{"formula": "KNa₂AsS₄", "sg": "No. 121", "xc": "r²SCAN", "volume [Å³/atom]": 26.0}
{"formula": "ordered In₀.₇₅Ga₀.₂₅Sb₀.₂₅As₀.₇₅", "sg": "No. 156", "xc": "LDA", "volume [Å³/atom]": 27.6}
{"formula": "BaCd3Te4", "sg": "Cmmm", "xc": "r²SCAN", "volume [Å³/atom]": 32.0}
{"formula": "Al6P2AsSb3", "sg": "P3m1", "case": "-3% biaxial strain in the (11-20) plane", "xc": "HSE", "volume [Å³/atom]": 24.1}
{"formula": "Hf₂WNi", "sg": "No. 123", "xc": "MS0", "volume [Å³/atom]": 16.7}
{"formula": "WSi₂C₃", "sg": "No. 44", "case": "+0.75% uniaxial strain along [001]", "xc": "GGA-PBEsol", "volume [Å³/atom]": 11.2}
{"formula": "BSe", "sg": "No. 166", "case": "+0.8% biaxial strain in the (0001) plane", "xc": "r2SCAN+D3(BJ)", "volume [Å³/atom]": 16.4}
{"formula": "RbKCd2P2", "sg": "P-3m1", "xc": "GGA-PBEsol", "volume [Å³/atom]": 28.2}
{"formula": "ZrVNb2N4", "sg": "Pmm2", "xc": "r²SCAN", "volume [Å³/atom]": 10.5}
{"formula": "ordered Ti₃RuZn₁.₅Cd₀.₅", "sg": "No. 107", "xc": "r²SCAN", "volume [Å³/atom]": 15.5}
{"formula": "MgGa2Se4", "sg": "P-42m", "xc": "LDA", "volume [Å³/atom]": 24.1}
{"formula": "HfAgCu", "sg": "I4mm", "xc": "SevenNet-l3i5 (machine-learned potential)", "volume [Å³/atom]": 16.8}